Computed values

Compound & Symmetry & Case & Method & Remark & Formation energy [eV per atom] \\
\hline
UAgGa & P63/mmc & - & PBEsol+D3(BJ)-ATM & - & 0.0 \\
Ti4IrZn3 & Pmmm & - & OFR2 & doubtful: it includes the strain energy of another functional's geometry & -0.4 \\
tetragonal CrTi₄C₂N₃ & I4mm & - & PBEsol & not the ground state & -1.3 \\
Hf3Ni4Zn2 & C2/m & - & MACE-MPA-0 (machine-learned potential) & - & -0.4 \\
orthorhombic CdInTlGeTe₄ & I222 & - & PBEsol & - & -0.2 \\
SrAu2GeS2Se2 & P1 & - & SevenNet-0 (machine-learned potential) & doubtful: it relaxed to a cell whose proportions differ from the given one's by over 8% & -0.7 \\
monoclinic Sc₂GeTe₄ & C2/m & - & r²SCAN & - & -1.0 \\
cubic AlIrTcTa & P4̄3m & - & PBEsol & - & -0.7 \\
trigonal Si₃NbHf₂N₆ & P3m1 & - & HSE06 & doubtful: it includes the strain energy of another functional's geometry & -0.7 \\
tetragonal CdAuY₄ & P4/mmm & - & r²SCAN & - & -0.4 \\
monoclinic Zn₃HgBeSe₅ & C2 & 50% unlike-species pairs, C2 ordering & r²SCAN & - & -0.7 \\
orthorhombic BiGaSe₄ & Cmmm & - & TPSS & - & 0.0 \\